Relaxed structures from a DFT study of the reaction Ni(CO)4 → Ni(CO)3* + CO* (dissociative adsorption) on bare Al(111)

They can include metastable forms and reference structures, such as a clean host or a free molecule. Learned potentials proposed many of the starting structures, and made any amorphous part.

A slab (Al64C4NiO4), relaxed in r2SCAN+rVV10 with the first 32 atoms held:
73
Lattice="11.281 0 0 -5.6405 9.7696 0 0 0 27.5" pbc="T T F"
Al 0 1.628 6
Al 2.82 1.628 6
Al 5.641 1.628 6
Al 8.461 1.628 6
Al -1.41 4.071 6
Al 1.41 4.071 6
Al 4.23 4.071 6
Al 7.051 4.071 6
Al -2.82 6.513 6
Al 0 6.513 6
Al 2.82 6.513 6
Al 5.641 6.513 6
Al -4.23 8.956 6
Al -1.41 8.956 6
Al 1.41 8.956 6
Al 4.23 8.956 6
Al 1.41 0.814 8.303
Al 4.23 0.814 8.303
Al 7.051 0.814 8.303
Al 9.871 0.814 8.303
Al 0 3.257 8.303
Al 2.82 3.257 8.303
Al 5.64 3.257 8.303
Al 8.461 3.257 8.303
Al -1.41 5.699 8.303
Al 1.41 5.699 8.303
Al 4.23 5.699 8.303
Al 7.051 5.699 8.303
Al -2.82 8.141 8.303
Al 0 8.141 8.303
Al 2.82 8.141 8.303
Al 5.641 8.141 8.303
Al 0.004 0.014 10.577
Al 2.826 0.009 10.567
Al 5.644 0.001 10.571
Al 8.468 0.006 10.567
Al -1.397 2.439 10.578
Al 4.218 2.466 10.628
Al 7.055 2.453 10.565
Al -2.813 4.896 10.578
Al 0.009 4.888 10.568
Al 2.836 4.864 10.628
Al 5.64 4.884 10.575
Al -4.217 7.328 10.576
Al -1.404 7.332 10.583
Al 1.411 7.333 10.569
Al 4.241 7.326 10.563
Al 1.39 2.43 10.662
Al 5.673 1.614 12.847
Al 2.825 6.552 12.844
Al 2.792 1.522 12.935
Al 8.465 1.631 12.87
Al -1.44 4.086 12.872
Al 1.309 4.112 12.923
Al 7.079 4.077 12.874
Al -2.809 6.517 12.892
Al -0.002 6.54 12.894
Al 5.66 6.531 12.873
Al -4.233 8.913 12.863
Al -1.393 8.944 12.893
Al 1.423 8.965 12.88
Al 4.234 8.957 12.862
Al -0.032 1.608 13.055
Al 4.334 4.126 13.07
C 2.619 3.152 14.129
O 3.679 3.758 14.716
Ni 1.227 2.226 15.407
C -0.278 1.325 15.717
O 10.101 0.78 16.175
C 2.521 1.231 16.176
C 0.964 3.821 16.211
O 3.362 0.639 16.668
O 0.849 4.845 16.698

A slab (Al64C4NiO4), relaxed in r2SCAN+rVV10 with the first 32 atoms held:
73
Lattice="11.281 0 0 -5.6405 9.7696 0 0 0 27.5" pbc="T T F"
Al 0 1.628 6
Al 2.82 1.628 6
Al 5.641 1.628 6
Al 8.461 1.628 6
Al -1.41 4.071 6
Al 1.41 4.071 6
Al 4.23 4.071 6
Al 7.051 4.071 6
Al -2.82 6.513 6
Al 0 6.513 6
Al 2.82 6.513 6
Al 5.641 6.513 6
Al -4.23 8.956 6
Al -1.41 8.956 6
Al 1.41 8.956 6
Al 4.23 8.956 6
Al 1.41 0.814 8.303
Al 4.23 0.814 8.303
Al 7.051 0.814 8.303
Al 9.871 0.814 8.303
Al 0 3.257 8.303
Al 2.82 3.257 8.303
Al 5.64 3.257 8.303
Al 8.461 3.257 8.303
Al -1.41 5.699 8.303
Al 1.41 5.699 8.303
Al 4.23 5.699 8.303
Al 7.051 5.699 8.303
Al -2.82 8.141 8.303
Al 0 8.141 8.303
Al 2.82 8.141 8.303
Al 5.641 8.141 8.303
Al -1.41 2.442 10.587
Al 1.408 2.443 10.579
Al 4.231 2.446 10.579
Al 7.053 2.443 10.58
Al -2.82 4.885 10.587
Al 0 4.885 10.587
Al 2.821 4.887 10.589
Al 5.639 4.887 10.589
Al -1.41 7.324 10.579
Al 1.413 7.327 10.589
Al 4.231 7.327 10.59
Al 7.048 7.327 10.589
Al -2.823 9.768 10.578
Al 0.003 9.768 10.579
Al 2.822 9.768 10.589
Al 5.639 9.768 10.589
Al 0 1.628 12.9
Al 2.822 1.627 12.88
Al 5.637 1.627 12.883
Al 8.461 1.628 12.899
Al -1.41 4.071 12.905
Al 1.411 4.071 12.899
Al 4.231 4.07 12.908
Al 7.05 4.071 12.9
Al -2.821 6.513 12.899
Al 0.001 6.513 12.899
Al 2.82 6.514 12.909
Al 5.64 6.514 12.91
Al -4.23 8.956 12.908
Al -1.411 8.958 12.878
Al 1.409 8.956 12.908
Al 4.23 8.956 12.91
O 1.858 2.23 16.404
O 6.737 2.196 16.431
O -1.379 7.766 16.422
C 2.809 1.675 16.698
C 5.776 1.653 16.713
C -1.369 8.868 16.709
Ni 4.283 0.811 17.253
C 4.274 0.812 19.049
O 4.269 0.811 20.187

A slab (Al64C4NiO4), relaxed in r2SCAN+rVV10 with the first 32 atoms held:
73
Lattice="11.281 0 0 -5.6405 9.7696 0 0 0 27.5" pbc="T T F"
Al 0 1.628 6
Al 2.82 1.628 6
Al 5.641 1.628 6
Al 8.461 1.628 6
Al -1.41 4.071 6
Al 1.41 4.071 6
Al 4.23 4.071 6
Al 7.051 4.071 6
Al -2.82 6.513 6
Al 0 6.513 6
Al 2.82 6.513 6
Al 5.641 6.513 6
Al -4.23 8.956 6
Al -1.41 8.956 6
Al 1.41 8.956 6
Al 4.23 8.956 6
Al 1.41 0.814 8.303
Al 4.23 0.814 8.303
Al 7.051 0.814 8.303
Al 9.871 0.814 8.303
Al 0 3.257 8.303
Al 2.82 3.257 8.303
Al 5.64 3.257 8.303
Al 8.461 3.257 8.303
Al -1.41 5.699 8.303
Al 1.41 5.699 8.303
Al 4.23 5.699 8.303
Al 7.051 5.699 8.303
Al -2.82 8.141 8.303
Al 0 8.141 8.303
Al 2.82 8.141 8.303
Al 5.641 8.141 8.303
Al -0.001 -0.001 10.585
Al 8.462 -0.001 10.584
Al -1.41 2.444 10.588
Al 1.407 2.444 10.582
Al 4.23 2.443 10.575
Al 7.054 2.445 10.581
Al -2.819 4.886 10.592
Al -0.001 4.885 10.592
Al 2.817 4.886 10.584
Al 5.643 4.886 10.583
Al -4.229 7.326 10.588
Al -1.41 7.325 10.591
Al 1.409 7.326 10.588
Al 4.231 7.328 10.585
Al -2.82 9.766 10.582
Al 0 9.765 10.581
Al 0 1.628 12.899
Al 2.822 1.628 12.879
Al 5.639 1.629 12.875
Al 8.461 1.628 12.898
Al -1.41 4.07 12.91
Al 1.411 4.07 12.908
Al 4.23 4.067 12.884
Al 7.05 4.07 12.907
Al -2.821 6.513 12.91
Al 0.001 6.513 12.91
Al 2.82 6.512 12.901
Al 5.641 6.513 12.901
Al -4.23 8.955 12.901
Al -1.41 8.956 12.907
Al 1.41 8.955 12.899
Al 4.231 8.955 12.905
O 6.639 1.086 16.414
O 1.769 1.169 16.432
O 4.281 5.34 16.46
C 5.696 1.648 16.719
C 2.732 1.7 16.728
C 4.26 4.238 16.746
Ni 4.231 2.522 17.282
C 4.236 2.499 19.077
O 4.24 2.481 20.215

A slab (Al64C4NiO4), relaxed in r2SCAN+rVV10 with the first 32 atoms held:
73
Lattice="11.281 0 0 -5.6405 9.7696 0 0 0 27.5" pbc="T T F"
Al 0 1.628 6
Al 2.82 1.628 6
Al 5.64 1.628 6
Al 8.461 1.628 6
Al -1.41 4.071 6
Al 1.41 4.071 6
Al 4.23 4.071 6
Al 7.051 4.071 6
Al -2.82 6.513 6
Al 0 6.513 6
Al 2.82 6.513 6
Al 5.64 6.513 6
Al -4.23 8.956 6
Al -1.41 8.956 6
Al 1.41 8.956 6
Al 4.23 8.956 6
Al 1.41 0.814 8.303
Al 4.23 0.814 8.303
Al 7.051 0.814 8.303
Al 9.871 0.814 8.303
Al 0 3.257 8.303
Al 2.82 3.257 8.303
Al 5.64 3.257 8.303
Al 8.461 3.257 8.303
Al -1.41 5.699 8.303
Al 1.41 5.699 8.303
Al 4.23 5.699 8.303
Al 7.051 5.699 8.303
Al -2.82 8.141 8.303
Al 0 8.141 8.303
Al 2.82 8.141 8.303
Al 5.64 8.141 8.303
Al 2.82 0 10.587
Al -1.411 2.443 10.582
Al 1.412 2.445 10.583
Al 4.229 2.445 10.583
Al 7.052 2.443 10.581
Al -2.82 4.883 10.582
Al 0.002 4.886 10.589
Al 2.82 4.886 10.59
Al 5.639 4.886 10.589
Al -1.407 7.327 10.583
Al 1.411 7.327 10.591
Al 4.229 7.327 10.591
Al 7.047 7.327 10.583
Al 0.001 9.767 10.583
Al 2.82 9.768 10.589
Al 5.639 9.767 10.583
Al -0.002 1.63 12.883
Al 2.821 1.629 12.902
Al 5.643 1.63 12.882
Al 8.462 1.628 12.9
Al -1.41 4.07 12.901
Al 1.411 4.071 12.907
Al 4.231 4.071 12.906
Al 7.051 4.069 12.901
Al -2.82 6.508 12.881
Al 0 6.513 12.907
Al 2.821 6.514 12.91
Al 5.642 6.513 12.907
Al -4.23 8.956 12.902
Al -1.412 8.954 12.902
Al 1.409 8.956 12.907
Al 4.231 8.956 12.907
O 5.345 1.297 16.323
O 0.457 1.433 16.342
O -2.854 6.902 16.337
C 4.372 0.771 16.596
C 1.401 0.854 16.608
C -2.823 8.009 16.604
Ni -2.776 9.725 17.137
C -2.769 9.724 18.933
O -2.764 9.722 20.071

A slab (Al64C4NiO4), relaxed in r2SCAN+rVV10 with the first 32 atoms held:
73
Lattice="11.281 0 0 -5.6405 9.7696 0 0 0 27.5" pbc="T T F"
Al 0 1.628 6
Al 2.82 1.628 6
Al 5.641 1.628 6
Al 8.461 1.628 6
Al -1.41 4.071 6
Al 1.41 4.071 6
Al 4.23 4.071 6
Al 7.051 4.071 6
Al -2.82 6.513 6
Al 0 6.513 6
Al 2.82 6.513 6
Al 5.641 6.513 6
Al -4.23 8.956 6
Al -1.41 8.956 6
Al 1.41 8.956 6
Al 4.23 8.956 6
Al 1.41 0.814 8.303
Al 4.23 0.814 8.303
Al 7.051 0.814 8.303
Al 9.871 0.814 8.303
Al 0 3.257 8.303
Al 2.82 3.257 8.303
Al 5.64 3.257 8.303
Al 8.461 3.257 8.303
Al -1.41 5.699 8.303
Al 1.41 5.699 8.303
Al 4.23 5.699 8.303
Al 7.051 5.699 8.303
Al -2.82 8.141 8.303
Al 0 8.141 8.303
Al 2.82 8.141 8.303
Al 5.641 8.141 8.303
Al -0.002 0.003 10.569
Al 2.827 0.007 10.571
Al 8.464 0.004 10.572
Al -1.41 2.447 10.581
Al 7.054 2.445 10.57
Al 1.423 2.453 10.633
Al 4.213 2.45 10.637
Al -2.817 4.885 10.58
Al 0.008 4.873 10.566
Al 2.822 4.865 10.632
Al 5.632 4.88 10.573
Al -4.227 7.326 10.583
Al -1.414 7.34 10.581
Al 1.411 7.325 10.563
Al 4.233 7.324 10.575
Al -0.017 9.763 10.574
Al -0.022 1.617 12.864
Al 5.664 1.613 12.855
Al 8.465 1.631 12.886
Al -1.407 4.065 12.894
Al 7.054 4.063 12.88
Al -2.822 6.503 12.881
Al 0.013 6.502 12.853
Al 2.827 6.537 12.864
Al 5.637 6.511 12.896
Al -4.238 8.959 12.872
Al 1.424 8.958 12.862
Al 4.232 8.956 12.884
Al 2.815 1.623 12.986
Al 1.403 4.072 12.978
Al 4.242 4.076 12.991
Al -1.412 8.951 12.966
C -1.178 8.68 14.943
Ni 2.807 3.278 15.043
C 2.429 1.671 15.717
C 4.379 3.788 15.716
C 1.57 4.388 15.693
O -1.031 8.533 16.067
O 2.174 0.72 16.302
O 5.321 4.092 16.293
O 0.834 5.058 16.26

A slab (Al64C4NiO4), relaxed in r2SCAN+rVV10 with the first 32 atoms held:
73
Lattice="11.281 0 0 -5.6405 9.7696 0 0 0 27.5" pbc="T T F"
Al 0 1.628 6
Al 2.82 1.628 6
Al 5.641 1.628 6
Al 8.461 1.628 6
Al -1.41 4.071 6
Al 1.41 4.071 6
Al 4.23 4.071 6
Al 7.051 4.071 6
Al -2.82 6.513 6
Al 0 6.513 6
Al 2.82 6.513 6
Al 5.641 6.513 6
Al -4.23 8.956 6
Al -1.41 8.956 6
Al 1.41 8.956 6
Al 4.23 8.956 6
Al 1.41 0.814 8.303
Al 4.23 0.814 8.303
Al 7.051 0.814 8.303
Al 9.871 0.814 8.303
Al 0 3.257 8.303
Al 2.82 3.257 8.303
Al 5.64 3.257 8.303
Al 8.461 3.257 8.303
Al -1.41 5.699 8.303
Al 1.41 5.699 8.303
Al 4.23 5.699 8.303
Al 7.051 5.699 8.303
Al -2.82 8.141 8.303
Al 0 8.141 8.303
Al 2.82 8.141 8.303
Al 5.641 8.141 8.303
Al 0.003 0.011 10.573
Al 2.819 0.012 10.574
Al 1.406 2.445 10.633
Al 4.219 2.437 10.573
Al 7.056 2.448 10.571
Al -1.396 2.453 10.629
Al -2.812 4.88 10.574
Al -0.002 4.867 10.629
Al 2.813 4.877 10.573
Al 5.644 4.886 10.579
Al -1.412 7.32 10.571
Al 1.416 7.325 10.574
Al 4.235 7.325 10.584
Al 7.051 7.324 10.579
Al 0.003 9.768 10.571
Al 2.825 9.766 10.575
Al 2.852 1.61 12.936
Al 5.66 1.622 12.867
Al 8.446 1.613 12.865
Al 4.237 4.069 12.873
Al 7.057 4.067 12.883
Al -2.814 6.51 12.883
Al 0.006 6.534 12.864
Al 2.822 6.515 12.889
Al 5.645 6.51 12.894
Al -1.395 8.941 12.867
Al -4.226 8.951 12.874
Al 1.419 8.95 12.892
Al 4.23 8.953 12.889
Al -0.005 1.622 12.972
Al -1.421 4.077 12.977
Al 1.413 4.079 12.972
C 3.197 1.409 14.902
Ni -0.023 3.271 15.032
C -0.036 1.615 15.699
C -1.456 4.099 15.699
C 1.405 4.104 15.703
O 3.368 1.309 16.03
O -0.043 0.633 16.289
O -2.311 4.593 16.279
O 2.255 4.6 16.29

A slab (Al64C4NiO4), relaxed in r2SCAN+rVV10 with the first 32 atoms held:
73
Lattice="11.281 0 0 -5.6405 9.7696 0 0 0 27.5" pbc="T T F"
Al 0 1.628 6
Al 2.82 1.628 6
Al 5.641 1.628 6
Al 8.461 1.628 6
Al -1.41 4.071 6
Al 1.41 4.071 6
Al 4.23 4.071 6
Al 7.051 4.071 6
Al -2.82 6.513 6
Al 0 6.513 6
Al 2.82 6.513 6
Al 5.641 6.513 6
Al -4.23 8.956 6
Al -1.41 8.956 6
Al 1.41 8.956 6
Al 4.23 8.956 6
Al 1.41 0.814 8.303
Al 4.23 0.814 8.303
Al 7.051 0.814 8.303
Al 9.871 0.814 8.303
Al 0 3.257 8.303
Al 2.82 3.257 8.303
Al 5.64 3.257 8.303
Al 8.461 3.257 8.303
Al -1.41 5.699 8.303
Al 1.41 5.699 8.303
Al 4.23 5.699 8.303
Al 7.051 5.699 8.303
Al -2.82 8.141 8.303
Al 0 8.141 8.303
Al 2.82 8.141 8.303
Al 5.641 8.141 8.303
Al -0.003 0.011 10.561
Al 2.841 0.015 10.625
Al 5.621 0.011 10.625
Al 8.461 0.009 10.559
Al -1.403 2.44 10.581
Al 4.227 2.417 10.625
Al 7.036 2.439 10.577
Al -2.817 4.883 10.582
Al 0.005 4.88 10.581
Al 2.809 4.882 10.561
Al 5.652 4.888 10.558
Al -1.414 7.342 10.577
Al 1.403 7.322 10.56
Al 4.23 7.327 10.573
Al 7.054 7.316 10.558
Al 1.401 2.447 10.664
Al 4.261 4.113 12.801
Al -4.252 8.91 12.803
Al 1.435 8.941 12.808
Al -0.022 1.576 12.949
Al 8.454 1.621 12.889
Al -1.422 4.078 12.867
Al 7.055 4.068 12.895
Al -2.815 6.513 12.895
Al 0.004 6.523 12.891
Al 2.827 6.521 12.876
Al 5.65 6.508 12.871
Al 4.226 8.945 12.875
Al 2.832 1.622 12.992
Al 5.652 1.636 12.999
Al 1.444 4.114 12.95
Al -1.41 8.944 13
C 0.911 2.721 14.487
Ni 4.24 0.813 15.049
C 5.687 0.018 15.739
C 4.183 2.472 15.721
O 0.961 2.694 15.671
C -2.836 9.751 15.723
O 4.141 3.498 16.22
O -3.729 9.243 16.221
O 0.945 9.297 16.246

A slab (Al64C4NiO4), relaxed in r2SCAN+rVV10 with the first 32 atoms held:
73
Lattice="11.281 0 0 -5.6405 9.7696 0 0 0 27.5" pbc="T T F"
Al 0 1.628 6
Al 2.82 1.628 6
Al 5.64 1.628 6
Al 8.461 1.628 6
Al -1.41 4.071 6
Al 1.41 4.071 6
Al 4.23 4.071 6
Al 7.051 4.071 6
Al -2.82 6.513 6
Al 0 6.513 6
Al 2.82 6.513 6
Al 5.64 6.513 6
Al -4.23 8.956 6
Al -1.41 8.956 6
Al 1.41 8.956 6
Al 4.23 8.956 6
Al 1.41 0.814 8.303
Al 4.23 0.814 8.303
Al 7.051 0.814 8.303
Al 9.871 0.814 8.303
Al 0 3.257 8.303
Al 2.82 3.257 8.303
Al 5.64 3.257 8.303
Al 8.461 3.257 8.303
Al -1.41 5.699 8.303
Al 1.41 5.699 8.303
Al 4.23 5.699 8.303
Al 7.051 5.699 8.303
Al -2.82 8.141 8.303
Al 0 8.141 8.303
Al 2.82 8.141 8.303
Al 5.64 8.141 8.303
Al 2.82 0.01 10.574
Al 8.461 0.01 10.586
Al 1.423 2.443 10.566
Al 4.217 2.442 10.566
Al 7.074 2.456 10.633
Al 9.847 2.456 10.633
Al -0.013 4.881 10.58
Al 2.82 4.887 10.588
Al 5.654 4.881 10.58
Al 8.461 4.859 10.641
Al -1.403 7.32 10.565
Al 1.415 7.325 10.592
Al 4.225 7.325 10.592
Al 7.044 7.32 10.565
Al 0.004 9.762 10.568
Al 5.636 9.762 10.567
Al 0.026 1.61 12.812
Al 5.614 1.611 12.813
Al -2.82 6.537 12.822
Al 1.404 4.069 12.886
Al 4.238 4.068 12.885
Al -0.004 6.51 12.904
Al 2.82 6.512 12.906
Al 5.645 6.51 12.904
Al -4.231 8.945 12.869
Al -1.41 8.944 12.87
Al 1.41 8.956 12.909
Al 4.229 8.956 12.909
Al 2.82 1.621 12.968
Al 8.46 1.614 13.014
Al -1.402 4.076 13.006
Al 7.043 4.076 13.006
C 2.814 1.575 14.983
Ni 8.462 3.26 15.083
C -1.387 2.419 15.747
C 7.013 2.448 15.747
C -2.803 4.922 15.745
O 2.81 1.561 16.124
O -0.497 1.901 16.242
O 6.113 1.948 16.243
O -2.793 5.95 16.246
